A surface Mo atom (bonded to 10 Mo, and to N and Ta of the adsorbate; 0.2 Å above the adsorbate-free surface's top heavy atom) beside the adsorbed product of the step Ta(NMe2)5 → Ta(NMe2)4* + NMe2* on bare Mo(110) slab (coverage 0.89 × 10¹⁴ cm⁻²) was studied in r2SCAN ΔSCF on r2SCAN+rVV10 geometries (remark: its lab check passed, but had no case like this; the product may have lower forms), where its Mo 3d5/2 binding energy (referenced to the Fermi level, calibrated to one measured line) equals 227.76 eV, its Mo 3d5/2 chemical shift referenced to the substrate's own Mo 3d5/2 line equals -0.14 eV, its initial-state contribution to the Mo 3d5/2 core-level shift relative to the substrate peak equals -0.07 eV and its screening component of the substrate-referenced molybdenum 3d5/2 binding-energy shift equals -0.07 eV.